Simulation summary

Calculations on an O atom (neighbours Ga at 1.84 Å (which has 4 O), Zn at 1.91 Å (4 O), Zn at 2.02 Å (4 O); 3.53 Å from the defect) at an O vacancy holding one H (charge -1; as H on metal; the missing O was bonded to 4 Zn; nearest metals Zn at 1.6 Å, Zn at 1.8 Å, Zn at 1.8 Å, Zn at 2.5 Å and Zn at 3.4 Å) in amorphous gallium zinc oxide with an atomic Ga:Zn ratio of 1:5 with LAK ΔSCF on r2SCAN geometries (remark: not checked against measurements; a learned potential made the glass; metals trap two of the electrons, and in HSE06 such forms are almost never as stable as charge +1; without the cell's charged background, about 0.2 eV higher per unit of positive charge) yield a ΔBE(O 1s) relative to the O mean in the defect-free film of -0.56 eV.
Calculations on the band of the antisymmetric C-H stretch of CH2 bonded to two C (mixed with the antisymmetric C-H stretch of CH2 bonded to C and Si; one mode per cell) at the reacting site after the step Si-H* + Si(nPr)(OMe)3 → Si-Si(nPr)(OMe)2* + MeOH on H/Si(100)-(2×1) at 1 ML coverage (one H on each dimerized Si) (1.2 nm² cell) with rev-vdW-DF2 (remark: not checked against measurements; the product may have lower forms) yield an IR band intensity per simulation cell (electric field along the surface normal) of 1.6 km/mol.
With r2SCAN+rVV10, we obtain for a periodic (110) heterostructure of alternating B1-phase MgO and ZnO layers (2 and 2 cation planes in turn, stress-free, space group Pmmn) (remark: not checked against measurements) an avg. bond distance for Mg of 2.096 Å, a minimum first-shell bond length R_min of Mg of 2.090 Å, an effective coordination number of Mg of 6, a Δr_max(Mg) from the ideal site of 0.00 Å, an avg. bond distance for Zn of 2.127 Å and a minimum first-shell bond length R_min of Zn of 2.110 Å.
With HSE06-D3(BJ)//r2SCAN+rVV10, we obtain for the etch step (*N)SiF3 + HF(g) → *NH + SiF4(g) (HF breaking the last Si-N back bond; once the site has reacted with 2 HF) on NH2/NH-terminated a-Si3N4 (4.3 NH2 nm⁻², 4.3 NH nm⁻²) (at the Si that starts bonded to F at 1.57, F at 1.58, F at 1.59 and N at 1.68 Å, whose 1.68 Å bond breaks, 1.16 nm² cell) (remark: one patch of a glass that a learned potential made; one site of one small amorphous model; the reference surface relaxed to a lower form; the surface is metastable, as it has a lower form) a computed band gap of the thin slab before the reaction step, including surface states of 4.86 eV, a slab valence band maximum (VBM) including surface states, relative to vacuum, before reaction of -5.76 eV and a LUMO level of the slab before the etch step (E_vac = 0) of -0.90 eV.
With DD-RSH-CAM, we obtain for a gold interstitial defect in 3R-InSe a shortest Au–Se separation, defect charge +1 of 2.41 Å and a shortest Au–In separation, defect charge -1 of 2.76 Å.
Calculations on a vacancy on the oxygen sublattice adjacent to lanthanum on the aluminum site in alpha-Al2O3 (net spin 1 μB at charge -1 and 0 μB at charge -2) with r2SCAN (remark: the spin is unsure; one charge would lose its carrier to a band; this method missed its lab check) yield a (−1/−2) defect level above the top of the valence band of 7.26 eV and a (−1/−2) defect level below the bottom of the conduction band of -0.11 eV.
Calculations on C on Zn's site in ZnTe [F-43m] (neutral, 1e20 defects/cm³) with r2SCAN + T-matrix and Boltzmann transport (remark: this method missed its lab check) yield an average rate of phonon scattering by defects at 0.5 THz from bond-stiffness changes alone of 0.33 ns⁻¹, an average rate of phonon scattering by defects at 1 THz from bond-stiffness changes alone of 12 ns⁻¹, an average rate of phonon scattering by defects at 1.5 THz from bond-stiffness changes alone of 42 ns⁻¹ and an average rate of phonon scattering by defects at 2 THz from bond-stiffness changes alone of 32 ns⁻¹.
With r2SCAN, we obtain for an O atom (bonded to 4 Zn; 3.52 Å from the defect) at interstitial H (charge -1; as H on metal; nearest metals Zn at 1.7 Å, Ga at 1.7 Å, Zn at 2.7 Å, Zn at 3.0 Å and Zn at 3.1 Å) in amorphous gallium zinc oxide with an atomic Ga:Zn ratio of 1:2 (remark: not checked against measurements; a learned potential made the glass; usually not the lowest form at this charge; without the cell's charged background, about 0.2 eV higher per unit of positive charge; with the core hole its sign may differ) an initial-state O 1s binding energy relative to the average for oxygen in the defect-free film of 0.16 eV and an initial-state ΔBE(O 1s) vs. the same atom without the defect of -0.02 eV.
Calculations on the band of the bend of CH bonded to two C and Pt (the 7th highest in wavenumber of 7 such; 2 modes per cell) at the reacting site after the step Pt(MeCp)Me3 → Pt(MeCp)Me2* + Me* on p(2×2)-O on Ru(0001) at a quarter monolayer in hcp hollows (1.0 nm² cell) with rev-vdW-DF2 (remark: such values missed their lab check in r2SCAN+rVV10; the product may have lower forms) yield an intensity-weighted mean harmonic frequency of 767 cm-1.
With HSE06-D3(BJ)//r2SCAN+rVV10 with a CCSD(T) cluster correction, we obtain for the reaction O-Si(OEt)3* + NH2 → O-Si(OEt)2(OCHMe)* + NH3 (hydrogen abstraction by a radical; following O-H* + Si(OEt)4 → O-Si(OEt)3* + EtOH; the grafted Si is bonded to one O of the surface) on OH-terminated α-cristobalite SiO2(101) with 4.9 OH nm⁻² as single silanols (1.63 nm² cell) (remark: not checked against measurements) a final-state energy with the by-product desorbed, referenced to the isolated reactants of -0.38 eV, a ΔE_rxn from separated reactants to products still adsorbed on the surface of -0.62 eV and an E_des of the gas-phase product of 0.24 eV.
With LAK on r2SCAN geometries, we obtain for bulk Ge (Fd-3m) containing Pb_Ge defects at a site fraction of 0.781% (3.4×10²⁰ cm⁻³) (periodic array of neutral dopants, at the undoped r2SCAN lattice, no spin-orbit coupling, conduction band edge taken at L) (remark: not checked against measurements) a no. of free carriers per dopant (host conduction or valence band) of 0.00.
With HISS, we obtain for carbon on the nitrogen site in cubic BN (net spin 1 μB at charge 0 and 0 μB at charge -1) (remark: this method missed its lab check) a (0/−1) defect level above the top of the valence band of 1.35 eV and a (0/−1) defect level below the bottom of the conduction band of 5.30 eV.
With r2SCAN ΔSCF on r2SCAN+rVV10 geometries, we obtain for an O atom (bonded to Si and Ti of the surface) of reacted Co(CO)3(NO) (split into C3CoO3 (on Si and Ti), N (on Si and Ti) and O (on Si and Ti)) on bare TiSi2 (001) substrate (C54 phase) (coverage 0.64 per nm²) (remark: its lab check passed, but had no case like this; the thin slab distorts; the surface is metastable, as it has a lower form; other products may be lower) an O 1s binding energy (referenced to the Fermi level, calibrated to one measured line) of 530.06 eV.
Calculations on a bilayer of ZrSSe (S-Zr-Se from the bottom) on SnS2 in AbC BcA stacking (sites lettered from the bottom, anions in capitals, strained to a common lattice) with HSE06-D3(BJ) on r2SCAN+rVV10 geometries (remark: not checked against measurements) yield a potential step (top vacuum minus bottom vacuum) of 4.2 mV.
Calculations on the reaction Zn-O + NH3 → Zn-NH2 + H-O of one molecule with one Zn-O bond in amorphous InGaZnO4 (at one 1.95 Å bond picked for a low transition state and for a low product, with the attacked Zn bonded to 4 O, and the leaving O to 2 Zn, 1 Ga and 1 In at angles of 90°, 104° and 157° to the bond) with r2SCAN+rVV10 (remark: a learned potential made the glass; other bonds change too) yield a ZPE correction to the energy of the reactant complex (relative to the isolated molecule and pristine glass) of 0.14 eV.
With r2SCAN, we obtain for an O atom (bonded to 4 Zn; 3.93 Å from the defect) at interstitial H (charge -1; as a hydroxyl; nearest metals Zn at 2.3 Å, Zn at 2.4 Å, Ga at 2.6 Å, Zn at 2.6 Å and In at 3.0 Å) in amorphous oxide with a metal composition of In:Ga:Zn = 1:3:6 (remark: not checked against measurements; a learned potential made the glass; metals trap two of the electrons, and in HSE06 such forms are almost never as stable as charge +1; includes a lasting rearrangement of the glass; without the cell's charged background, about 0.2 eV higher per unit of positive charge; with the core hole its sign may differ) an initial-state O 1s binding energy relative to the average for oxygen in the defect-free film of -0.34 eV and an initial-state ΔBE(O 1s) vs. the same atom without the defect of -0.13 eV.
Calculations on the gas-phase protolysis Rh(EtCp)(CO)2 + CH3OH → Rh(CH3O)(CO)2 + EtCpH (EtCpH: 1-ethylcyclopentadiene) with PBE0-D3(BJ)//ωB97X-D3(BJ) (remark: the same calculation in ωB97M-V missed its lab check on transition metals' reaction enthalpies) yield a Δ_rH(298 K) of 176.9 kJ/mol.
With RPBE on r2SCAN geometries, we obtain for iridium on the aluminum site in intermetallic Ru2Al3 [I4/mmm] (the lowest of the inequivalent sites) (remark: not checked against measurements) an Ir impurity formation energy, referenced to bulk Ir and bulk Al of 1.86 eV.
Calculations on a regular C–O bond in the interfacial region of SiO2 on 4H-SiC(1-100) (0.4 Å into the amorphous SiO2 from interface 1, total charge 0, reaction: C-O + H2O → C-OH + H-O) with HSE06 (remark: one path at one site in one model; may include a change elsewhere in the stack; the reactants have a lower arrangement; the products have a lower arrangement; not checked against measurements) yield a ΔE = E_final − E_initial of 0.54 eV.
With r2SCAN, we obtain for an O vacancy near the interface of SiO2 on Si(001) (0.1 Å into the Si from interface 1, total charge 0, reaction: Si-Si + HF → Si-F + H-Si) (remark: one path at one site in one model; not checked against measurements) an initial-state energy, E_IS, with the lone neutral site and HF in the gas phase as the energy zero of -0.38 eV, an E_TS relative to neutral site + HF(g) of 1.05 eV and a final-state energy on the reaction path, measured from the unreacted neutral site and isolated HF of -0.94 eV.
With r2SCAN, we obtain for a Zn atom (bonded to 4 O; 2.38 Å from the defect) at an O vacancy holding two H (charge +2; as one H on metal and a hydroxyl; the missing O was bonded to 2 Ga and 1 Zn; nearest metals Ga at 1.8 Å, Zn at 2.2 Å, Ga at 2.9 Å, Zn at 3.1 Å and Ga at 3.2 Å) in amorphous gallium zinc oxide with an atomic Ga:Zn ratio of 1:1 (remark: not checked against measurements; a learned potential made the glass; without the cell's charged background, about 0.2 eV higher per unit of positive charge; with the core hole its sign may differ) an initial-state Zn 1s binding energy relative to the average for zinc in the defect-free film of 0.50 eV and an initial-state ΔBE(Zn 1s) vs. the same atom without the defect of 0.33 eV.
Calculations on polar orthorhombic (Pca21) HfO2 with La on 6.25% of the cation sites and compensating vacancies on 1.56% of the O sites ((001) film at +2% biaxial strain, one quasi-random Hf30La2O63 cell, uniform polarization reversal through the tetragonal structure) with LDA (remark: not checked against measurements; the tetragonal structure is no minimum here, so the path may pass by others) yield a switching barrier E_b of 67.9 meV per formula unit, an energy offset of the reversed-polarization state from the starting state, without dopant migration of 37.8 meV per formula unit and a c-axis spontaneous polarization, half the polarization change on switching of 44.6 μC cm⁻².
Calculations on silver on the germanium site in rutile GeO2 [P4_2/mnm] (charge -1, spin 1, about D2h symmetry, nucleus: Ge with 6 O at 1.82 to 1.92 Å, 3.46 Å from the atom with the most spin, mean of 4 alike) with r2SCAN on HSE06 geometries yield an e²qQ/h of ⁷³Ge of 28.7 MHz and a spin density integrated over the atom's Voronoi cell of 0.002 electrons.
Calculations on the reaction O-H* + SiH2(NEt2)2 → O-SiH2(NEt2)* + HNEt2 (first ligand exchange) on hydroxylated HfO2(-111) (monoclinic) with 2.3 terminal OH, 2.3 bridging OH and 2.3 H2O per square nanometre (1.31 nm² cell) with rev-vdW-DF2//r2SCAN+rVV10 (remark: r2SCAN+rVV10 missed its lab check on barriers; a lower path may exist; other bonds change too) yield a forward reaction barrier from the adsorbed state of 1.13 eV, a relative energy of the transition state (zero = separated reactants) of 0.25 eV, a reverse barrier from an intermediate of 1.40 eV and an energetic span δE, max(E_j − E_i) with state j after state i, desorption included of 1.13 eV.
With RPBE//rev-vdW-DF2, we obtain for the reaction CH3N* → CH2N* + H* on Pt(111) (remark: not checked against measurements) a ΔE of reaction with adsorbates at infinite separation of 0.44 eV.
With HISS, we obtain for ruthenium on the gallium site in CuAu-I ordered In0.5Ga0.5As (net spin 0 μB at charge +1 and 1 μB at charge 0) a configuration-coordinate difference ΔQ between the q = +1 and q = 0 equilibrium geometries of 3.36 amu^½ Å and a largest atom displacement on changing charge state, +1/0 of 0.15 Å.
With RPBE on rescaled r2SCAN geometries, we obtain for F bound to the Nb vacancy in niobium boride (NbB2) [P6/mmm] (F next to 1 B, host B displaced off the lattice sites, including the vacancy's formation, F taken from F2 gas, removed Nb referred to the pure element) (remark: not checked against measurements; the real crystal is probably full of vacancies, unlike this ideal one) a dissolution energy neglecting zero-point vibrations of 1.78 eV and an E_sol incl. r2SCAN ZPE of 1.84 eV.
Calculations on an excess Ga atom in non-crystalline Ga2O3 (charge +3, mean over cells) with PBEsol on r2SCAN geometries (remark: not checked against measurements; a learned potential made the glass; a lower path may be missing) yield an activation barrier for moving 10 Å from the ground-state site of 3.07 eV.
With r2SCAN, we obtain for magnesium on the silicon site adjacent to boron on the silicon site in 4H-SiC (on the quasi-cubic site of Si and the quasi-cubic site of Si, net spin 2 μB at charge +1 and 3 μB at charge 0) (remark: the spin is unsure; a lower electronic state was found; one charge would lose its carrier to a band; such values missed their lab check) an effective harmonic phonon energy of the q = +1 potential energy curve in the +1/0 configuration coordinate diagram of 37 meV, a relaxation energy in charge state 0, from the equilibrium geometry of charge state +1 of 0.44 eV, a Huang–Rhys S of the final charge state 0 after a vertical transition at the geometry of charge state +1 of 6.9, an effective harmonic phonon energy of the q = 0 potential energy curve in the +1/0 configuration coordinate diagram of 58 meV and a photoluminescence linewidth at 0 K for recombination of a conduction-band electron with the defect in charge state +1 of 0.39 eV.
With HSE06 on r2SCAN geometries, we obtain for an O atom (bonded to 2 Ga and 1 Zn at 1.88 to 1.90 Å) in amorphous oxide with a metal composition of In:Ga:Zn = 1:4:1 (defect-free, quenched sample 5) (remark: such values missed their lab check; a learned potential made the glass) an oxygen-17 quadrupolar coupling C_Q of 3.89 MHz.
With HSE06-D3(BJ)//r2SCAN+rVV10, we obtain for the reaction O-H* + Zr(OMe)4 → O-Zr(OMe)3* + MeOH (first ligand exchange) on hydroxylated ZrO2(-111) of the monoclinic phase, with 4.5 bridging OH groups per nm² (1.33 nm² cell) (remark: r2SCAN+rVV10 missed its lab check on barriers) a barrier height ΔE‡ referenced to the adsorbed reactant state of 0.68 eV, a transition state energy E_TS referenced to the non-interacting reactants of -3.53 eV, an activation barrier for the reverse reaction, starting from the adsorbed products of 0.13 eV and an overall barrier height including desorption, max(E_j − E_i) over all states i and later states j of 1.14 eV.
Calculations on gaseous Sb(OEt)3 (name: triethoxoantimony) with G0W0@ωB97X-D3(BJ)//ωB97X-D3(BJ) (remark: not checked against measurements) yield an ionisation energy of occupied level 14, counted from the highest, degenerate levels grouped of 16.0 eV, an ionisation energy of occupied level 15, counted from the highest, degenerate levels grouped of 16.2 eV, an ionisation energy of occupied level 16, counted from the highest, degenerate levels grouped of 16.4 eV, an ionisation energy of occupied level 17, counted from the highest, degenerate levels grouped of 18.3 eV, an ionisation energy of occupied level 18, counted from the highest, degenerate levels grouped of 20.2 eV and an ionisation energy of occupied level 19, counted from the highest, degenerate levels grouped of 20.5 eV.